Task: estimate the LDA result for PuSi₃ (space group #123).
Answer: magnetization M 0.0 μ_B/atom

Q: What does PBEsol give for Zn₂PbSe₄ (space group #121) (in the unit cell of Zn₂SnSe₄)?
A: The average nearest-neighbor distance ⟨d_NN⟩ is 2.478 angstrom and the average of the 4 shortest interatomic distances from the Pb site is 2.673 angstrom.